At the hybrid DFT (HSE06) level, a Pd substitutional on Zr (PdZr) in monoclinic zirconia (#14) (charge +1, spin 1/2, about C1 symmetry, nucleus: Zr with 7 O at 2.04 to 2.30 Å, 4.78 Å from the atom with the most spin) (remark: hardly checked against measurements for such a metal; a lower, rearranged state exists; the isotropic part lacks core polarization) shows an anisotropic component (A∥ − A_iso)/2 of the ⁹¹Zr hyperfine tensor of -0.55 MHz.
According to PBEsol on r2SCAN geometries, Re_Ta in a-Ru37Ta37N26 (mean of the per-site values) (remark: not checked against measurements; a learned potential made the glass; only 1 site gave a value; sites were chosen for an easy hop of the host's atom) has an attractive interaction energy with a neighbouring Ta vacancy (negative if repulsive) of -0.05 eV and a difference in vacancy-mediated diffusion activation energy from Ta self-diffusion, taken as barrier difference less vacancy binding energy of 0.02 eV.
At the r2SCAN with semicore states level, a Ga atom (bonded to 4 O at 1.84 to 1.93 Å) in a-InGaZnO (In:Ga:Zn = 2:3:1) (quenched structure 6, no defects) (remark: such values missed their lab check; a learned potential made the glass) shows a ⁷¹Ga quadrupolar coupling constant C_Q of 27.8 MHz.
According to CCSD(T) with a fixed core hole on r2SCAN+rVV10 geometries, a C atom (bonded to 3 H and Si) of gaseous methylsilane (SiH3Me) (free molecule) has a C 1s binding energy shift relative to C bonded to 4 H in gas-phase CH4 of -0.49 eV.
According to harmonic transition-state theory on optB88-vdW//rev-vdW-DF2, Ru(CH2CHCHCH2)(CO)3* → Ru(CH2CHCHCH2)(CO)2* + CO* on CH2CHCHCH2-precovered Ru(0001) (1.9 CH2CHCHCH2/nm²) (supercell area of 1.59 nm²) (remark: the same calculation in rev-vdW-DF2 missed its lab check on clean surfaces' barriers; a ligand is bound by another atom than usual; may be too fast, as any rise to the separated fragments isn't counted) has a log10 kf(200 °C) in s⁻¹ of 9.9, a log10 kf(300 °C) in s⁻¹ of 10.5 and a log10 kf(400 °C) in s⁻¹ of 11.0.
At the r2SCAN on r2SCAN+rVV10 geometries level, a surface Si atom (bonded to 3 Si, and to N of the adsorbate; 0.4 Å below the adsorbate-free surface's top heavy atom) beside reacted SiH2(NEt2)2 (split into C4H12NSi (on Si) and C4H10N (on Si)) on bare Si(100) p(2×2) surface with tilted dimers (coverage 0.42 × 10¹⁴ cm⁻²) (remark: other products may be lower) shows a Bader atomic charge q(Si) in the electronic ground state of 0.27 e and an atoms-in-molecules (AIM) charge on Si with the core vacancy present and its charge counted of -0.60 e.
According to DD-r2SCAN, an Ag substitutional on Mg (AgMg) in magnesium oxide (#225) (N↑ − N↓ equivalent to 2 μB at q = +1 and 1 μB at q = 0) (remark: such values missed their lab check) has a Franck–Condon relaxation energy in charge state +1 after a vertical transition from charge state 0 of 1.17 eV, a dimensionless Huang–Rhys coupling constant S for the defect relaxing in charge state +1 from its charge 0 geometry of 17, an effective vibrational energy ħΩ of the charge +1 state along the +1/0 configuration coordinate of 60 meV, a Franck–Condon relaxation energy in charge state 0 after a vertical transition from charge state +1 of 1.28 eV, a dimensionless Huang–Rhys coupling constant S for the defect relaxing in charge state 0 from its charge +1 geometry of 19 and an effective vibrational energy ħΩ of the charge 0 state along the +1/0 configuration coordinate of 62 meV.
According to hybrid DFT (HSE06), the Si–H complex (Si_Al–H_i) in α-alumina (net spin moment: 1 μB for charge -1, 0 μB for charge -2, metastable defect configuration for charge -1) (remark: it has rearranged away from the named sites; such values missed their lab check) has an emission FWHM at 0 K for hole capture in charge state -2 of 0.87 eV.
At the DFT (LDA) level, ZrO2:(Mg,Mo) in the polar Pca2₁ phase, on 6.25% and 6.25% of cation sites respectively (stress-free, Zr28Mg2Mo2O64 SQS supercell, one configuration) (remark: not checked against measurements) shows a direction-averaged optical permittivity of 5.69.
According to PBEsol at r2SCAN's lattice, the Si–vacancy complex (SiLa–VO) in A-type lanthanum oxide (charge +2, at a 6-fold site of O, C1 but nearly Cs symmetry, local vibrational mode: the highest of 4) (remark: its lab check passed, but had no case like this) has a harmonic frequency ω of 832 1/cm.
At the DFT (r2SCAN) level, interstitial H (charge +1) in a-InGaZnO (In:Ga:Zn = 4:2:3) (remark: not checked against measurements; a learned potential made the glass; with the core hole its sign may differ; some sites aren't minima in HSE06; some sites include a lasting rearrangement of the glass) shows a spread (1σ) of the initial-state O 1s BE shift among 24 sites, each the average over O within 4 Å of the defect not in hydroxyls, relative to the same atoms in the defect-free structure of 0.08 eV.
According to hybrid DFT (HSE06), the Ca–Y complex (CaAl–YAl) in w-aluminum nitride (charge +1, spin 1, about Cs symmetry, nucleus: Al with 4 N at 1.86 to 1.90 Å, 1.9 Å from the atom with the most spin, mean of 2 alike) (remark: the isotropic part lacks core polarization) has a ²⁷Al isotropic hyperfine coupling constant of -13.6 MHz and a ²⁷Al anisotropic hyperfine constant b (A∥ = a + 2b) of 0.46 MHz.
At the harmonic transition-state theory on RPBE//rev-vdW-DF2 level, the reaction Ni(CH2CHCH2)(Cp)* + H* → Ni(CH2CHCH2)* + CpH* on Ni-terminated δ-Ni2Si(100) (axes b < a < c) (remark: an adsorbate's ring lies on the surface, and has nearly left its metal) shows a log10 of the forward rate constant in site⁻¹ s⁻¹ at 200 °C and unit coverages of 5.6, a log10 of the forward rate constant in site⁻¹ s⁻¹ at 300 °C and unit coverages of 6.8 and a log10 of the forward rate constant in site⁻¹ s⁻¹ at 400 °C and unit coverages of 7.7.
According to rev-vdW-DF2, the reaction AlHCl* → AlCl* + H* on Al/Ru-terminated RuAl(110) (remark: this method puts whole depositions too far uphill) has a surface reaction energy ΔE, each adsorbate in its own cell of 0.06 eV.
At the hybrid DFT (HSE06) level, a Ba substitutional on Be (BaBe) in bromellite (beryllium oxide) (remark: this charge state isn't settled) shows a minimum Ba–O interatomic distance in charge state -2 of 2.24 Å and an off-center displacement of Ba (charge state -2) of 0.02 Å.
According to DD-RSH-CAM, K at an interstitial site (K_i) in B-niobium pentoxide has a minimum K–O interatomic distance in charge state +1 of 2.27 Å and a minimum K–O interatomic distance in charge state 0 of 2.26 Å.
At the DFT (r2SCAN) level, AlAs (F-43m) at 6.25% Cd occupancy of the Al site (1.4×10²¹ Cd atoms per cm³) (neutral dopants on a regular lattice, r2SCAN cell of the dopant-free crystal, SOC off) (remark: not checked against measurements) shows an rms hole–impurity matrix element times supercell volume at momentum transfer 0.78 Å⁻¹, 0.18 eV from the band edge of 110 eV Å³.
According to PBEsol on r2SCAN+rVV10 geometries, a shorted capacitor of polar (Pca21) Hf0.5Zr0.5O2 (001) between Ta(001) electrodes (8 cation planes thick, ordered alloy, bcc Ta strained to fit the film, abrupt single-domain model, polarization counted from cubic fluorite) (remark: not checked against measurements) has a normal component of the electric field within the film (negative if directed against the polarisation) of -1.5 MV/cm.
According to ωB97M-V//r2SCAN+rVV10, the reaction Sc(CH3COO)3* → Sc vacancy + Sc(CH3COO)3(g) at a top Sc atom (originally bonded to 5 F) on 5-coordinated surface site of ScF3 (100) (1.62 nm² supercell) (remark: not checked against measurements; a state may be metastable; includes a rearrangement of the surface; the vacancy's form may be peculiar to r2SCAN+rVV10) has an E_des(etch product) of 5.88 eV.
According to DD-r2SCAN, Sn on In's site next to interstitial O in bixbyite In2O3 (Ia-3) (in its lowest form at each charge) (remark: not checked against measurements) has a lowest of the three principal elastic dipole components, charge +1, Fermi level pinned to the VBM (positive = lattice dilation) of 3.0 eV, a middle eigenvalue of the elastic dipole tensor, charge state +1, EF at the valence band maximum (positive for lattice expansion) of 6.7 eV and a P_max(q = +1, EF = E_VBM), largest eigenvalue of the elastic dipole tensor (positive = expansion) of 11.9 eV.
At the LAK on r2SCAN+rVV10 geometries level, 2H-WSe2:Sb (P63/mmc, [Sb] = 6.7×10²⁰ cm⁻³, 2.08% of Se sites) (layered bulk, neutral dopants in a periodic supercell, undoped r2SCAN+rVV10 lattice parameters, without SOC) (remark: the same calculation in HSE06 missed its lab check; the sampled k-points may miss some valleys) shows a m*_opt (holes) of 0.915 m_0 and an intraband plasma frequency of 1.01 eV.
According to RPBE//rev-vdW-DF2, the reaction Ti(N(CH3)2)2Cl2* + SiCl3* → Ti(N(CH3)2)2Cl* + SiCl4* on Si/Ti-terminated C54-TiSi2(131) (axes a < b < c) (remark: this method puts whole depositions too far uphill) has a surface reaction energy ΔE, each adsorbate in its own cell of 0.92 eV.
According to ωB97M-V//ωB97X-D3(BJ), gaseous BMe3(SMe2) (name: (dimethyl sulfide)trimethylboron) has a S 3p character of the vertically ionized orbital of 55 %, a C 2p character of the vertically ionized orbital of 23 %, a H 1s character of the vertically ionized orbital of 13 %, a B 2p character of the vertically ionized orbital of 6 % and a root-mean-square radius of the orbital emptied on vertical ionisation of 2.0 Å.
At the r2SCAN-D4/SMD//B3LYP-D4 level, the aqueous cleavage of the Si-As bond of SiF3-AsH2 (a cluster model of arsenic-doped silicon) by F⁻ (3 additional explicit water molecules, 1 M etchant, associative mechanism) (remark: this method missed its lab check) shows a ΔG(INT1, adduct) at 25 °C relative to separated reactants of -20.5 kJ mol⁻¹, a Gibbs free energy change ΔG on going from the separated reactants to the second TS (Si–O bond formation) at 25 °C of 0.4 kJ mol⁻¹, a relative Gibbs energy of the adduct INT2 (25 °C, separated reactants as zero) of -11.1 kJ mol⁻¹, a free energy of TS3 with respect to the isolated reactants at 25 °C for Si–As bond cleavage with 2 hydrogen transfers of 20.6 kJ mol⁻¹ and a relative free energy of the product complex (PC) at 25 °C, with the sum of the isolated reactants set to zero of -101.6 kJ mol⁻¹.